Computed values

AlN in the flat-layer P6_3/mmc-type hexagonal structure (planarity imposed), with Ca on 16.7% and Si on 16.7% of cation sites, epitaxially strained to the (0001) plane of the wurtzite phase at +2% biaxial strain, single Al₃₂Ca₈Si₈N₄₈ SQS
functional: DFT-LDA
remark: not checked against measurements
lattice constant a: 3.225 Å
lattice constant c: 4.414 Å

rutile TiO₂ supercell (16 formula units) with 2 Ga and 1 W substituting for Ti atoms, energetically lowest arrangement found, zero-stress geometry, Fmm2, a_rutile ≤ b_rutile (ideal rutile cell)
functional: DFT-LDA
remark: not checked against measurements
lattice constant a: 4.559 Å
lattice constant b: 4.559 Å
lattice constant c: 2.923 Å
volume per formula unit: 30.37 Å³
largest deviation of a cell angle from 90°: 0.3 degrees

zinc blende GaN with Be on 12.5% of the cation sites and Hf on 12.5% of the cation sites, stress-free, one quasi-random Ga36Be6Hf6N48 cell
functional: r2SCAN meta-GGA
remark: not checked against measurements
lattice constant a: 4.496 Å

polar orthorhombic (Pca21) ZrO2 with Zn on 3.12% of the cation sites and compensating vacancies on 1.56% of the O sites, (001) film at +2% biaxial strain, one quasi-random Zr31ZnO63 cell
functional: r2SCAN meta-GGA
remark: not checked against measurements
lattice constant a: 5.386 Å
lattice constant b: 5.171 Å
lattice constant c: 5.054 Å

Al₀.₇₅Sc₀.₂₅N:Si,C (layered hexagonal, planarity enforced, Si = 4.17% of cations, C = 4.17% of anions), relaxed lattice parameters and positions (zero stress), one Al₃₄Sc₁₂Si₂C₂N₄₆ SQS, no configurational averaging
functional: DFT (PBEsol)
remark: not checked against measurements
lattice constant a: 3.395 Å
lattice constant c: 4.258 Å

ZnO in the NaCl (B1) structure with 8.33% scandium on the metal sites and compensating metal vacancies on 4.17% of them, relaxed lattice parameters and positions (zero stress), one Zn₄₂Sc₄O₄₈ SQS, no configurational averaging
functional: DFT (PBEsol)
lattice constant a: 4.276 Å

Ruddlesden-Popper Sr5Ti4O13 with 2 Sn for Ti in 2 formula units, lowest arrangement found, stress-free, space group Cc, the ideal Ruddlesden-Popper cell's axes a ≤ b
functional: DFT-LDA
remark: not checked against measurements
lattice constant a: 3.877 Å
lattice constant b: 3.877 Å
lattice constant c: 35.892 Å
volume per formula unit: 269.80 Å³
mean bond angle at the anions that join octahedra: 170.3 degrees
largest deviation of a cell angle from 90°: 0.1 degrees

zinc blende AlN with Zn on 4.17% of the cation sites and Sn on 4.17% of the cation sites, stress-free, one quasi-random Al44Zn2Sn2N48 cell
functional: r2SCAN meta-GGA
remark: not checked against measurements
lattice constant a: 4.403 Å

ZB ZnO containing 4.17% manganese (cation basis), relaxed lattice parameters and positions (zero stress), one Zn₄₆Mn₂O₄₈ SQS, no configurational averaging
functional: DFT-LDA
remark: not checked against measurements
lattice constant a: 4.496 Å

Zn/F co-substituted anatase TiO₂ with 1 Zn on the Ti sublattice and 2 F on the O sublattice per 16 f.u., stress-free P4̄m2 cell, most stable atomic arrangement found, axes from the ideal anatase unit cell (a ≤ b)
functional: DFT (PBEsol)
remark: not checked against measurements
lattice constant a: 3.784 Å
lattice constant b: 3.784 Å
lattice constant c: 9.563 Å
volume per formula unit: 34.23 Å³

AlN in the flat-layer P6_3/mmc-type hexagonal structure (planarity imposed), with Zn on 8.33% and Hf on 8.33% of cation sites, epitaxially strained to the (0001) plane of the wurtzite phase at -2% biaxial strain, single Al₄₀Zn₄Hf₄N₄₈ SQS
functional: DFT (PBEsol)
remark: not checked against measurements
lattice constant a: 3.106 Å
lattice constant c: 4.648 Å

layered hexagonal (held flat) AlN with Mg on 16.7% of the cation sites and Ti on 16.7% of the cation sites, clamped to the wurtzite phase's (0001) plane at +1% biaxial strain, one quasi-random Al32Mg8Ti8N48 cell
functional: r2SCAN+rVV10
remark: not checked against measurements
lattice constant a: 3.217 Å
lattice constant c: 4.361 Å

polar orthorhombic (Pca21) Hf₀.₅Zr₀.₅O₂ with Sc on 6.25% of the cation sites and H on 3.12% of the anion sites, relaxed lattice parameters and positions (zero stress), one Hf₁₅Zr₁₅Sc₂O₆₂H₂ SQS, no configurational averaging
functional: HSE06 hybrid DFT
remark: not checked against measurements
lattice constant a: 5.245 Å
lattice constant b: 5.042 Å
lattice constant c: 5.075 Å

polar orthorhombic (Pca21) Hf₀.₅Zr₀.₅O₂ with Al on 6.25% of the cation sites and F on 3.12% of the anion sites, relaxed lattice parameters and positions (zero stress), one Hf₁₅Zr₁₅Al₂O₆₂F₂ SQS, no configurational averaging
functional: DFT-LDA
remark: not checked against measurements
lattice constant a: 5.201 Å
lattice constant b: 4.975 Å
lattice constant c: 5.008 Å

polar orthorhombic (Pca21) ZrO₂ with Ba on 3.12% of the cation sites and Mo on 3.12% of the cation sites, relaxed lattice parameters and positions (zero stress), one Zr₃₀BaMoO₆₄ SQS, no configurational averaging
functional: r2SCAN meta-GGA
remark: not checked against measurements
lattice constant a: 5.346 Å
lattice constant b: 5.099 Å
lattice constant c: 5.132 Å

perovskite BaTiO3 with 1 Y for Ba and 1 Al for Ti in 8 formula units, one quasi-random cell, stress-free, space group Cm, pseudocubic axes a ≤ b ≤ c
functional: r2SCAN+rVV10
remark: not checked against measurements
lattice constant a: 3.947 Å
lattice constant b: 3.947 Å
lattice constant c: 4.012 Å
volume per formula unit: 62.50 Å³
mean bond angle at the anions that join octahedra: 173.3 degrees
largest deviation of a cell angle from 90°: 0.2 degrees

polar o-HfO₂ with 6.25% of the cations replaced by Sn, (001) thin film under 0% biaxial strain, one quasirandom Hf₃₀Sn₂O₆₄ supercell
functional: DFT (PBEsol)
remark: not checked against measurements
lattice constant a: 5.234 Å
lattice constant b: 5.017 Å
lattice constant c: 5.046 Å

rock-salt CaO with 1 Zn for Ca in 16 formula units, stress-free, space group Im-3m, pseudocubic axes a ≤ b ≤ c
functional: DFT-LDA
remark: not checked against measurements; functionals give different space groups
lattice constant a: 4.677 Å
lattice constant b: 4.677 Å
lattice constant c: 4.677 Å
volume per formula unit: 25.58 Å³

polar orthorhombic (Pca21) HfO₂ with Si on 6.25% of the cation sites and Sn on 6.25% of the cation sites, relaxed lattice parameters and positions (zero stress), one Hf₂₈Si₂Sn₂O₆₄ SQS, no configurational averaging
functional: r2SCAN meta-GGA
remark: not checked against measurements; the polar phase is strongly distorted
lattice constant a: 5.354 Å
lattice constant b: 4.990 Å
lattice constant c: 5.055 Å

layered hexagonal (held flat) Al0.75Sc0.25N with Mg on 8.33% of the cation sites and Hf on 8.33% of the cation sites, stress-free, one quasi-random Al28Sc12Hf4Mg4N48 cell
functional: r2SCAN meta-GGA
remark: not checked against measurements
lattice constant a: 3.460 Å
lattice constant c: 4.329 Å

AlN in the flat-layer P6_3/mmc-type hexagonal structure (planarity imposed), with Ca on 8.33% and Zr on 8.33% of cation sites, epitaxially strained to the (0001) plane of the wurtzite phase at +3% biaxial strain, single Al₄₀Ca₄Zr₄N₄₈ SQS
functional: r2SCAN meta-GGA
remark: not checked against measurements
lattice constant a: 3.307 Å
lattice constant c: 4.417 Å

cubic rocksalt (B1) ZnO with 4.17% cobalt substitution on the cation sublattice, relaxed lattice parameters and positions (zero stress), one Zn₄₆Co₂O₄₈ SQS, no configurational averaging
functional: DFT (PBEsol)
remark: not checked against measurements
lattice constant a: 4.262 Å

intermetallic NbAl₃ (I4/mmm), D0₂₂ type, at a constant hydrostatic tensile stress of 2 GPa
functional: RPBE
lattice constant a: 3.896 Å
lattice constant c: 8.732 Å

Mg/Si co-doped zinc-blende Al₀.₆₇Sc₀.₃₃N (2.08% Mg and 2.08% Si, as fractions of cation sites), relaxed lattice parameters and positions (zero stress), one Al₃₀Sc₁₆SiMgN₄₈ SQS, no configurational averaging
functional: r2SCAN+rVV10
remark: not checked against measurements
lattice constant a: 4.533 Å